First-principles data

Formula  Case  Method  Remark  Result
gas-phase reaction WOCl4 + H2O → WOCl3(OH) + HCl  -  transition-state theory on ωB97M-V//PBE0-D3(BJ)  not checked against measurements; the barrier from the reactants' complex may be much higher  log10 of the rate per molecule in s⁻¹ at a co-reactant partial pressure of 100 Pa and 200 °C 0.6; log10 of the rate per molecule in s⁻¹ at a co-reactant partial pressure of 100 Pa and 300 °C 1.0; log10 of the rate per molecule in s⁻¹ at a co-reactant partial pressure of 100 Pa and 400 °C 1.3
gas-phase reaction Ru(EtCp)2 + HF → Ru(EtCp)F + EtCpH  -  transition-state theory on PBE0-D3(BJ)  not checked against measurements; the saddle lies below the separated products; the barrier from the reactants' complex may be much higher  log10 of the rate per molecule in s⁻¹ at a co-reactant partial pressure of 100 Pa and 200 °C -16.9; log10 of the rate per molecule in s⁻¹ at a co-reactant partial pressure of 100 Pa and 300 °C -12.1; log10 of the rate per molecule in s⁻¹ at a co-reactant partial pressure of 100 Pa and 400 °C -9.4
gas-phase reaction Ir(acac)(chd) + H2 → IrH(chd) + Hacac  acac: acetylacetonato, chd: 1,3-cyclohexadiene  transition-state theory on r2SCAN-D4//ωB97M-V  not checked against measurements; the saddle lies below the separated products; oxidative addition wasn't searched  log10 of the rate per molecule in s⁻¹ at a co-reactant partial pressure of 100 Pa and 200 °C -7.4; log10 of the rate per molecule in s⁻¹ at a co-reactant partial pressure of 100 Pa and 300 °C -5.4; log10 of the rate per molecule in s⁻¹ at a co-reactant partial pressure of 100 Pa and 400 °C -4.0
gas-phase reaction W(OMe)6 + NH3 → W(NH2)(OMe)5 + MeOH  -  transition-state theory on r2SCAN-D4//PBE0-D3(BJ)  not checked against measurements; the barrier from the reactants' complex may be much higher  log10 of the rate per molecule in s⁻¹ at a co-reactant partial pressure of 100 Pa and 200 °C -8.4; log10 of the rate per molecule in s⁻¹ at a co-reactant partial pressure of 100 Pa and 300 °C -6.7; log10 of the rate per molecule in s⁻¹ at a co-reactant partial pressure of 100 Pa and 400 °C -5.4
the gas-phase reaction TaMe5 + H2S → TaMe4(SH) + CH4  -  transition-state theory on PBE0-D3(BJ)  not checked against measurements; the barrier from the reactants' complex may be much higher  log10 of the rate per molecule in s⁻¹ at a co-reactant partial pressure of 100 Pa and 200 °C -0.2; log10 of the rate per molecule in s⁻¹ at a co-reactant partial pressure of 100 Pa and 300 °C 0.2; log10 of the rate per molecule in s⁻¹ at a co-reactant partial pressure of 100 Pa and 400 °C 0.5
the gas-phase reaction Ge(OiPr)4 + HF → GeF(OiPr)3 + iPrOH  -  transition-state theory on ωB97M-V//PBE0-D3(BJ)  not checked against measurements; the barrier from the reactants' complex may be much higher  log10 of the rate per molecule in s⁻¹ at a co-reactant partial pressure of 100 Pa and 200 °C 0.3; log10 of the rate per molecule in s⁻¹ at a co-reactant partial pressure of 100 Pa and 300 °C 0.7; log10 of the rate per molecule in s⁻¹ at a co-reactant partial pressure of 100 Pa and 400 °C 1.1
gas-phase reaction Ti(OEt)4 + HF → TiF(OEt)3 + EtOH  -  transition-state theory on r2SCAN-D4//PBE0-D3(BJ)  not checked against measurements; the reactants first form a complex; the barrier from the reactants' complex may be much higher  log10 of the rate per molecule in s⁻¹ at a co-reactant partial pressure of 100 Pa and 200 °C 6.2; log10 of the rate per molecule in s⁻¹ at a co-reactant partial pressure of 100 Pa and 300 °C 5.5; log10 of the rate per molecule in s⁻¹ at a co-reactant partial pressure of 100 Pa and 400 °C 5.0
the gas-phase reaction ZrH4 + H2S → ZrH3(SH) + H2  -  transition-state theory on CCSD(T)//PBE0-D3(BJ)  not checked against measurements; the reactants first form a complex; the barrier from the reactants' complex may be much higher  log10 of the rate per molecule in s⁻¹ at a co-reactant partial pressure of 100 Pa and 300 °C 6.5; log10 of the rate per molecule in s⁻¹ at a co-reactant partial pressure of 100 Pa and 400 °C 6.3
gas-phase reaction Ga(iPr)3 + NH3 → Ga(iPr)2(NH2) + C3H8  -  transition-state theory on PBE0-D3(BJ)  not checked against measurements; the barrier from the reactants' complex may be much higher  log10 of the rate per molecule in s⁻¹ at a co-reactant partial pressure of 100 Pa and 200 °C -3.4; log10 of the rate per molecule in s⁻¹ at a co-reactant partial pressure of 100 Pa and 300 °C -2.3; log10 of the rate per molecule in s⁻¹ at a co-reactant partial pressure of 100 Pa and 400 °C -1.6
the gas-phase reaction SiH3Me + H2O → SiH3(OH) + CH4  -  transition-state theory on ωB97M-V//PBE0-D3(BJ)  not checked against measurements; the barrier from the reactants' complex may be much higher  log10 of the rate per molecule in s⁻¹ at a co-reactant partial pressure of 100 Pa and 200 °C -17.8; log10 of the rate per molecule in s⁻¹ at a co-reactant partial pressure of 100 Pa and 300 °C -14.2; log10 of the rate per molecule in s⁻¹ at a co-reactant partial pressure of 100 Pa and 400 °C -11.6
gas-phase reaction TaH5 + NH3 → TaH4(NH2) + H2  -  transition-state theory on ωB97M(2)//ωB97M-V  not checked against measurements; the reactants first form a complex; the barrier from the reactants' complex may be much higher  log10 of the rate per molecule in s⁻¹ at a co-reactant partial pressure of 100 Pa and 300 °C 6.3; log10 of the rate per molecule in s⁻¹ at a co-reactant partial pressure of 100 Pa and 400 °C 5.8
gas-phase reaction SiMe2Cl2 + NH3 → SiMeCl2(NH2) + CH4  -  transition-state theory on PBE0-D3(BJ)  not checked against measurements; the barrier from the reactants' complex may be much higher  log10 of the rate per molecule in s⁻¹ at a co-reactant partial pressure of 100 Pa and 200 °C -18.2; log10 of the rate per molecule in s⁻¹ at a co-reactant partial pressure of 100 Pa and 300 °C -14.5; log10 of the rate per molecule in s⁻¹ at a co-reactant partial pressure of 100 Pa and 400 °C -12.0
gas-phase reaction Ir(acac)3 + H2 → IrH(acac)2 + Hacac  acac: acetylacetonato  transition-state theory on PBE0-D3(BJ)  not checked against measurements; oxidative addition wasn't searched  log10 of the rate per molecule in s⁻¹ at a co-reactant partial pressure of 100 Pa and 200 °C -13.7; log10 of the rate per molecule in s⁻¹ at a co-reactant partial pressure of 100 Pa and 300 °C -10.4; log10 of the rate per molecule in s⁻¹ at a co-reactant partial pressure of 100 Pa and 400 °C -8.0
the gas-phase reaction Ta(NtBu)(NEt2)3 + NH3 → Ta(NtBu)(NH2)(NEt2)2 + HNEt2  -  transition-state theory on ωB97M-V//PBE0-D3(BJ)  not checked against measurements; the barrier from the reactants' complex may be much higher  log10 of the rate per molecule in s⁻¹ at a co-reactant partial pressure of 100 Pa and 200 °C -2.8; log10 of the rate per molecule in s⁻¹ at a co-reactant partial pressure of 100 Pa and 300 °C -2.0; log10 of the rate per molecule in s⁻¹ at a co-reactant partial pressure of 100 Pa and 400 °C -1.4
gas-phase reaction AlMe2Cl + HF → AlMeFCl + CH4  -  transition-state theory on ωB97M-V//PBE0-D3(BJ)  not checked against measurements; the reactants first form a complex; the barrier from the reactants' complex may be much higher  log10 of the rate per molecule in s⁻¹ at a co-reactant partial pressure of 100 Pa and 200 °C 5.0; log10 of the rate per molecule in s⁻¹ at a co-reactant partial pressure of 100 Pa and 300 °C 4.6; log10 of the rate per molecule in s⁻¹ at a co-reactant partial pressure of 100 Pa and 400 °C 4.4
gas-phase reaction PH3 + HF → PH2F + H2  -  transition-state theory on PBE0-D3(BJ)  not checked against measurements; the barrier from the reactants' complex may be much higher  log10 of the rate per molecule in s⁻¹ at a co-reactant partial pressure of 100 Pa and 200 °C -23.5; log10 of the rate per molecule in s⁻¹ at a co-reactant partial pressure of 100 Pa and 300 °C -18.7; log10 of the rate per molecule in s⁻¹ at a co-reactant partial pressure of 100 Pa and 400 °C -15.3
gas-phase reaction Co(acac)(cod) + H2 → CoH(cod) + Hacac  acac: acetylacetonato, cod: 1,5-cyclooctadiene  transition-state theory on PBE0-D3(BJ)  not checked against measurements; the saddle lies below the separated products; a ground state's spin is unsure; oxidative addition wasn't searched  log10 of the rate per molecule in s⁻¹ at a co-reactant partial pressure of 100 Pa and 200 °C -7.9; log10 of the rate per molecule in s⁻¹ at a co-reactant partial pressure of 100 Pa and 300 °C -5.1; log10 of the rate per molecule in s⁻¹ at a co-reactant partial pressure of 100 Pa and 400 °C -3.8
gas-phase reaction TeI2 + NH3 → TeI(NH2) + HI  -  transition-state theory on r2SCAN-D4//ωB97M-V  not checked against measurements; the saddle lies below the separated products; the barrier from the reactants' complex may be much higher  log10 of the rate per molecule in s⁻¹ at a co-reactant partial pressure of 100 Pa and 200 °C -4.3; log10 of the rate per molecule in s⁻¹ at a co-reactant partial pressure of 100 Pa and 300 °C -3.2; log10 of the rate per molecule in s⁻¹ at a co-reactant partial pressure of 100 Pa and 400 °C -2.4
gas-phase reaction V(NEt2)4 + NH3 → V(NH2)(NEt2)3 + HNEt2  -  transition-state theory on PBE0-D3(BJ)  not checked against measurements; the barrier from the reactants' complex may be much higher  log10 of the rate per molecule in s⁻¹ at a co-reactant partial pressure of 100 Pa and 200 °C -7.4; log10 of the rate per molecule in s⁻¹ at a co-reactant partial pressure of 100 Pa and 300 °C -5.8; log10 of the rate per molecule in s⁻¹ at a co-reactant partial pressure of 100 Pa and 400 °C -4.7
gas-phase reaction BCl3 + H2S → BCl2(SH) + HCl  -  transition-state theory on ωB97M(2)//PBE0-D3(BJ)  not checked against measurements; the barrier from the reactants' complex may be much higher  log10 of the rate per molecule in s⁻¹ at a co-reactant partial pressure of 100 Pa and 200 °C -7.7; log10 of the rate per molecule in s⁻¹ at a co-reactant partial pressure of 100 Pa and 300 °C -5.8; log10 of the rate per molecule in s⁻¹ at a co-reactant partial pressure of 100 Pa and 400 °C -4.4
the gas-phase reaction MoF5 + SiH4 → MoHF4 + SiH3F  -  transition-state theory on r2SCAN-D4//PBE0-D3(BJ)  not checked against measurements  log10 of the rate per molecule in s⁻¹ at a co-reactant partial pressure of 100 Pa and 200 °C -2.4; log10 of the rate per molecule in s⁻¹ at a co-reactant partial pressure of 100 Pa and 300 °C -1.6; log10 of the rate per molecule in s⁻¹ at a co-reactant partial pressure of 100 Pa and 400 °C -0.9
gas-phase reaction Ir(iPr-amd)(CO)2 + NH3 → Ir(NH2)(CO)2 + HiPr-amd  iPr-amd: N,N'-diisopropylacetamidinato  transition-state theory on ωB97M(2)//PBE0-D3(BJ)  not checked against measurements; the saddle lies below the separated products; the barrier from the reactants' complex may be much higher  log10 of the rate per molecule in s⁻¹ at a co-reactant partial pressure of 100 Pa and 200 °C -7.5; log10 of the rate per molecule in s⁻¹ at a co-reactant partial pressure of 100 Pa and 300 °C -4.6; log10 of the rate per molecule in s⁻¹ at a co-reactant partial pressure of 100 Pa and 400 °C -2.6
gas-phase reaction RuCpEt(CO)2 + SiH4 → RuCpH(CO)2 + SiH3Et  -  transition-state theory on PBE0-D3(BJ)//ωB97M-V  not checked against measurements; oxidative addition wasn't searched  log10 of the rate per molecule in s⁻¹ at a co-reactant partial pressure of 100 Pa and 200 °C -30.0; log10 of the rate per molecule in s⁻¹ at a co-reactant partial pressure of 100 Pa and 300 °C -24.3; log10 of the rate per molecule in s⁻¹ at a co-reactant partial pressure of 100 Pa and 400 °C -20.3
gas-phase reaction Ta(OEt)5 + H2O → Ta(OH)(OEt)4 + EtOH  -  transition-state theory on ωB97M(2)//PBE0-D3(BJ)  not checked against measurements; the saddle lies below the separated products; the reactants first form a complex; the barrier from the reactants' complex may be much higher  log10 of the rate per molecule in s⁻¹ at a co-reactant partial pressure of 100 Pa and 200 °C 3.0; log10 of the rate per molecule in s⁻¹ at a co-reactant partial pressure of 100 Pa and 300 °C 2.8; log10 of the rate per molecule in s⁻¹ at a co-reactant partial pressure of 100 Pa and 400 °C 2.6
gas-phase reaction Ge(OMe)4 + H2O → Ge(OH)(OMe)3 + MeOH  -  transition-state theory on PBE0-D3(BJ)  not checked against measurements; the barrier from the reactants' complex may be much higher  log10 of the rate per molecule in s⁻¹ at a co-reactant partial pressure of 100 Pa and 200 °C -3.7; log10 of the rate per molecule in s⁻¹ at a co-reactant partial pressure of 100 Pa and 300 °C -2.6; log10 of the rate per molecule in s⁻¹ at a co-reactant partial pressure of 100 Pa and 400 °C -1.9
gas-phase reaction Zn(NEtMe)2 + H2S → Zn(NEtMe)(SH) + HNEtMe  -  transition-state theory on PBE0-D3(BJ)  not checked against measurements; the reactants first form a complex; the barrier from the reactants' complex may be much higher  log10 of the rate per molecule in s⁻¹ at a co-reactant partial pressure of 100 Pa and 200 °C 4.4; log10 of the rate per molecule in s⁻¹ at a co-reactant partial pressure of 100 Pa and 300 °C 4.0; log10 of the rate per molecule in s⁻¹ at a co-reactant partial pressure of 100 Pa and 400 °C 3.7
the gas-phase reaction IrI3 + NH3 → IrI2(NH2) + HI  -  transition-state theory on CCSD(T)//PBE0-D3(BJ)  not checked against measurements; a ground state's spin is unsure; the program warned about an electronic state; the products need a change of spin; the barrier from the reactants' complex may be much higher  log10 of the rate per molecule in s⁻¹ at a co-reactant partial pressure of 100 Pa and 200 °C 1.6; log10 of the rate per molecule in s⁻¹ at a co-reactant partial pressure of 100 Pa and 300 °C 1.8; log10 of the rate per molecule in s⁻¹ at a co-reactant partial pressure of 100 Pa and 400 °C 2.0
gas-phase reaction NbCl5 + NH3 → NbCl4(NH2) + HCl  -  transition-state theory on ωB97M(2)//PBE0-D3(BJ)  not checked against measurements; the barrier from the reactants' complex may be much higher  log10 of the rate per molecule in s⁻¹ at a co-reactant partial pressure of 100 Pa and 200 °C -0.9; log10 of the rate per molecule in s⁻¹ at a co-reactant partial pressure of 100 Pa and 300 °C -0.2; log10 of the rate per molecule in s⁻¹ at a co-reactant partial pressure of 100 Pa and 400 °C 0.2
gas-phase reaction BBr3 + HF → BFBr2 + HBr  -  transition-state theory on ωB97M(2)//PBE0-D3(BJ)  not checked against measurements; the barrier from the reactants' complex may be much higher  log10 of the rate per molecule in s⁻¹ at a co-reactant partial pressure of 100 Pa and 200 °C -3.7; log10 of the rate per molecule in s⁻¹ at a co-reactant partial pressure of 100 Pa and 300 °C -2.5; log10 of the rate per molecule in s⁻¹ at a co-reactant partial pressure of 100 Pa and 400 °C -1.6
gas-phase reaction Mo(NMe2)6 + H2O → Mo(NMe2)5(OH) + HNMe2  -  transition-state theory on r2SCAN-D4//PBE0-D3(BJ)  not checked against measurements; the barrier from the reactants' complex may be much higher  log10 of the rate per molecule in s⁻¹ at a co-reactant partial pressure of 100 Pa and 200 °C -17.0; log10 of the rate per molecule in s⁻¹ at a co-reactant partial pressure of 100 Pa and 300 °C -13.7; log10 of the rate per molecule in s⁻¹ at a co-reactant partial pressure of 100 Pa and 400 °C -11.3
gas-phase reaction Zn(OMe)2 + NH3 → Zn(NH2)(OMe) + MeOH  -  transition-state theory on PBE0-D3(BJ)  not checked against measurements; the saddle lies below the separated products; the reactants first form a complex; the barrier from the reactants' complex may be much higher  log10 of the rate per molecule in s⁻¹ at a co-reactant partial pressure of 100 Pa and 200 °C 4.2; log10 of the rate per molecule in s⁻¹ at a co-reactant partial pressure of 100 Pa and 300 °C 4.0; log10 of the rate per molecule in s⁻¹ at a co-reactant partial pressure of 100 Pa and 400 °C 3.8
gas-phase reaction Zn(NMe2)2 + H2O → Zn(NMe2)(OH) + HNMe2  -  transition-state theory on CCSD(T)//PBE0-D3(BJ)  not checked against measurements; the saddle lies below the separated products; the reactants first form a complex; the barrier from the reactants' complex may be much higher  log10 of the rate per molecule in s⁻¹ at a co-reactant partial pressure of 100 Pa and 200 °C 5.7; log10 of the rate per molecule in s⁻¹ at a co-reactant partial pressure of 100 Pa and 300 °C 5.3; log10 of the rate per molecule in s⁻¹ at a co-reactant partial pressure of 100 Pa and 400 °C 5.0